[r2SCAN+rVV10 on rev-vdW-DF2 geometries] bare (-111)-oriented monoclinic HfO2 surface, ordered monolayer of the carboxylic acid C13H10O2 (R-COOH → RCOO* + H*, R = biphenyl-4-yl, H* on a surface anion) (remark: not checked against measurements; a small difference, which magnifies errors): incremental reaction energy per added molecule (2.29 → 4.58 nm⁻², negative if exothermic) = -2.5 eV
[r2SCAN+rVV10] bare Cu(111) slab, inhibitor layer of trimethylamine (bound by NMe3 → C3H8N* + ½ H2), 1.48 nm² periodic slab model (remark: this method missed its lab check on layers' densities and losses; the full layer is unfavourable at 200 °C and 100 Pa; this layer may not form): incremental reaction energy per molecule from 2 to 2.7 molecules per nm² = 0.30 eV, incremental reaction energy per molecule from 2.7 to 3.4 molecules per nm² = 0.80 eV
[optB88-vdW on rev-vdW-DF2 geometries] unmodified tungsten (110), ordered monolayer of the thiol C2H6S (R-SH → RS* + ½ H2, R = ethyl) (remark: not checked against measurements; a small difference, which magnifies errors): incremental reaction energy per added molecule (3.54 → 4.04 nm⁻², negative if exothermic) = -2.0 eV, incremental reaction energy per added molecule (4.04 → 4.72 nm⁻², negative if exothermic) = -2.5 eV
[rev-vdW-DF2//r2SCAN+rVV10] bare Mo(110), inhibitor layer of 1-hexyne (bound by BuCCH → C6H9* + ½ H2), 1.54 nm² cell (remark: r2SCAN+rVV10 missed its lab check on layers' densities and losses): incremental reaction energy per molecule from 3.9 to 4.6 molecules per nm² = -2.74 eV, incremental reaction energy per molecule from 4.6 to 5.2 molecules per nm² = -1.91 eV, incremental reaction energy per molecule from 5.2 to 5.9 molecules per nm² = -1.98 eV, incremental reaction energy per molecule from 5.9 to 6.5 molecules per nm² = -0.15 eV
[optB88-vdW//r2SCAN+rVV10] bare Ru(0001), inhibitor layer of (diethylamino)trimethylsilane (bound by SiMe3(NEt2) → SiC7H18N* + ½ H2), 1.57 nm² cell (remark: r2SCAN+rVV10 missed its lab check on layers' densities and losses; its electronic state is in doubt): incremental reaction energy per molecule from 1.9 to 2.5 molecules per nm² = 0.10 eV
[r2SCAN+rVV10 on rev-vdW-DF2 geometries] α-Al2O3 (surface orientation (0001), no adsorbates), ordered monolayer of the amine C6H7N (R-NH2 → RNH2*, R = phenyl) (remark: not checked against measurements; a small difference, which magnifies errors): incremental reaction energy per added molecule (2.56 → 3.41 nm⁻², negative if exothermic) = -1.8 eV, incremental reaction energy per added molecule (3.41 → 5.11 nm⁻², negative if exothermic) = -0.7 eV
[r2SCAN+rVV10] amorphous SiO2 with 4.1 OH per nm², inhibitor layer of imidazole (bound by imidazole → imidazole*), 1.45 nm² cell (remark: this method missed its lab check on layers' densities and losses; one patch of a glass that a learned potential made; the slab has a lower form; this layer may not form): incremental reaction energy per molecule from 0 to 0.7 molecules per nm² = -1.29 eV, incremental reaction energy per molecule from 0.7 to 1.4 molecules per nm² = -0.93 eV, incremental reaction energy per molecule from 1.4 to 2.1 molecules per nm² = -0.99 eV, incremental reaction energy per molecule from 2.1 to 2.8 molecules per nm² = -1.08 eV, incremental reaction energy per molecule from 2.8 to 3.4 molecules per nm² = -0.94 eV, incremental reaction energy per molecule from 3.4 to 4.1 molecules per nm² = -0.90 eV
[BEEF-vdW on rev-vdW-DF2 geometries] clean Cu2O(111) surface, ordered monolayer of the phosphonic acid C12H11O3P (R-PO(OH)2 → RPO3H* + H*, R = biphenyl-4-yl, H* on a surface anion) (remark: not checked against measurements; a non-stoichiometric surface may be more stable; a small difference, which magnifies errors; at one density or more, not every molecule is bonded to the surface; at one density or more, protons moved, so the layer isn't quite the equation's product; at one density or more, includes a rearrangement of the surface): incremental reaction energy per added molecule (3.23 → 4.84 nm⁻², negative if exothermic) = -0.3 eV